Calculated properties

r2SCAN with spin–orbit coupling run on TiSn7O16 [#71] finished: valence spin splitting = 0.00 meV, valence spin splitting coefficient α = 0.00 eV Å, conduction spin splitting = 0.00 meV, conduction spin splitting coefficient α = 0.00 eV Å
r2SCAN with spin–orbit coupling run on Cs3TeO4Cl [#215] finished: valence spin splitting = 1 meV, conduction spin splitting = 0.00 meV
r2SCAN with spin–orbit coupling run on TiNb2O7 [Cm] finished: valence spin splitting = 0.00 meV, conduction spin splitting = 0.00 meV
r2SCAN with spin–orbit coupling run on Li2In2SiS6 [Cc] finished: valence spin splitting = 0.00 meV, conduction spin splitting = 0.00 meV
r2SCAN with spin–orbit coupling run on RbGaZrCl6 [#163] finished: valence spin splitting = 0.00 meV, valence spin splitting coefficient α = 0.00 eV Å, conduction spin splitting = 0.00 meV, conduction spin splitting coefficient α = 0.00 eV Å
r2SCAN with spin–orbit coupling run on strontium chlorophosphate [#176] finished: valence spin splitting = 0.00 meV, valence spin splitting coefficient α = 0.00 eV Å, conduction spin splitting = 0.00 meV, conduction spin splitting coefficient α = 0.00 eV Å
r2SCAN with spin–orbit coupling run on C38H32O4Si4 [#2] finished: valence spin splitting = 0.00 meV, valence spin splitting coefficient α = 0.00 eV Å, conduction spin splitting = 0.00 meV, conduction spin splitting coefficient α = 0.00 eV Å
r2SCAN with spin–orbit coupling run on Bi25GaO39 [P1] finished: valence spin splitting = 0.00 meV, valence spin splitting coefficient α = 0.08 eV Å, conduction spin splitting = 140 meV, conduction spin splitting coefficient α = 0.60 eV Å